Computed values

At the HISS level, FrFeF₆ (R-3, #148) (remark: doubtful) shows a hole effective mass (harmonic mean over directions) of 8.122 m₀.
At the r²SCAN+D4 level, Mg₃ZnSTe₃ (R3m, #160) shows a hole effective mass (harmonic mean over directions) of 0.393 m₀.
According to DFT-LDA, Pb₂AlTaO₆ (Fm-3m, #225) has a hole effective mass (harmonic mean over directions) of 0.412 m₀.
According to r²SCAN+D3(BJ)-ATM, Li2GaRhO4 (P2/m) has a hole effective mass (harmonic mean over directions) of 1.994 m₀.
According to DFT (PBEsol), CsTaO3 (R-3) (remark: doubtful) has a hole effective mass (harmonic mean over directions) of 4.244 m₀.
According to HLE17, CaPbSSe (R3m, #160) has a hole effective mass (harmonic mean over directions) of 0.387 m₀.
At the DFT-LDA level, ZrPt2S6 (C2/m) (remark: doubtful) shows a hole effective mass (harmonic mean over directions) of 1.457 m₀.
At the v2-sregTM level, Mg6GeO8 (Fm-3m) shows a hole effective mass (harmonic mean over directions) of 1.161 m₀.
At the TASK level, SnGe₅S₂Te₄ (Cm, #8) shows a hole effective mass (harmonic mean over directions) of 0.207 m₀.
According to MGGAC, ZrRuAl₂ (F-43m, #216) has a hole effective mass (harmonic mean over directions) of 0.459 m₀.
According to vdW-DF-C09, Tl₂MgSiS₄ (I-42m, #121) has a hole effective mass (harmonic mean over directions) of 0.590 m₀, a VRH shear modulus G of 15.18 GPa, a Young's modulus (Voigt–Reuss–Hill average) of 40.09 GPa, a C11 of 59.24 GPa and a C12 of 20.10 GPa.
According to DFT-LDA, NaLaSeS (C2/m, #12) has a hole effective mass (harmonic mean over directions) of 0.723 m₀ and an excess enthalpy over a mechanical mixture of R-3m NaLaSe₂ and R-3m NaLaS₂ of 4.682 meV/atom.
At the DFT (PBEsol) level, Li3Ti3Ir3SnSi2 (Imm2) (remark: doubtful) shows a hole effective mass (harmonic mean over directions) of 0.853 m₀.
At the TASK level, Cd₂HgSTe₂ (Cm, #8) shows a hole effective mass (harmonic mean over directions) of 0.238 m₀.
At the DFT (r2SCAN) level, InAl5P6 (C222) shows a hole effective mass (harmonic mean over directions) of 0.428 m₀.
According to rVV10, ZrTiSnS6 (P3m1) has a hole effective mass (harmonic mean over directions) of 0.749 m₀.
At the DFT-LDA level, SrYCuS₃ (Cmcm, #63) shows a hole effective mass (harmonic mean over directions) of 0.535 m₀.
At the DFT (r2SCAN) level, Y₂VAsO₈ (I-4m2, #119) (remark: doubtful) shows a hole effective mass (harmonic mean over directions) of 3.796 m₀.
According to r²SCAN+D3(BJ)-ATM, MgLa₂O₄ (Imma, #74) (remark: doubtful) has a hole effective mass (harmonic mean over directions) of 1.426 m₀.
According to DFT-LDA, CdIn₄P₄S (R3m, #160) has a hole effective mass (harmonic mean over directions) of 0.137 m₀.
According to DFT-LDA, InAlS₃ (R3m, #160) has a hole effective mass (harmonic mean over directions) of 2.018 m₀.
According to DFT (r2SCAN), ScBiS3 (P21/m) has a hole effective mass (harmonic mean over directions) of 0.674 m₀.
At the DFT (PBEsol) level, Ca₃GaAsO₃ (P6₃/mmc, #194) shows a hole effective mass (harmonic mean over directions) of 0.529 m₀.
According to WC, MgZn₃Se₄ (Pm, #6) has a hole effective mass (harmonic mean over directions) of 0.305 m₀.
At the DFT (r2SCAN) level, CdHgZn₂Te₄ (P-42m, #111) shows a hole effective mass (harmonic mean over directions) of 0.162 m₀.
At the HSE12 level, Fr₂RbBiH₃F₃ (Fmm2, #42) shows a hole effective mass (harmonic mean over directions) of 1.113 m₀ and a highest phonon frequency at q = 0 for the cell used in the calculation of 1400 cm-1.
At the DFT-LDA level, AsSeCl (P6₃mc, #186) shows a hole effective mass (harmonic mean over directions) of 0.701 m₀, a VRH shear modulus G of 20.23 GPa, a Young's modulus (Voigt–Reuss–Hill average) of 50.81 GPa, a C11 of 90.70 GPa and a C12 of 29.13 GPa.
At the DFT (r2SCAN) level, KAgCaSeS (P-1, #2) shows a hole effective mass (harmonic mean over directions) of 2.085 m₀.
At the r²SCAN+D3(BJ)-ATM level, HfZr3O8 (P1) shows a hole effective mass (harmonic mean over directions) of 1.923 m₀.
At the DFT-LDA level, Pb2Ge2STe3 (R3m) shows a hole effective mass (harmonic mean over directions) of 0.392 m₀.
At the DFT (PBEsol) level, KNa₂H₃F₆ (C2/m, #12) (remark: doubtful) shows a hole effective mass (harmonic mean over directions) of 5.169 m₀.
According to DFT (PBEsol), CuAu-ordered GaAlN2 (P-4m2) (at 16 GPa) has a hole effective mass (harmonic mean over directions) of 0.564 m₀.